First-principles data

Crystal & Symmetry & Theory & Result \\
\hline
PbNb2O6 & C2/m & ωB97X & calculated band gap 8.7 eV \\
C2NNbZr2 & I4/mmm & MACE-MPA-0 (machine-learned potential) & shear modulus (Hill average) 169.8 GPa; Young's modulus (Hill average) 422.6 GPa; elastic constant C11 488.1 GPa; elastic constant C12 184.0 GPa; elastic constant C13 137.9 GPa; elastic constant C33 584.4 GPa \\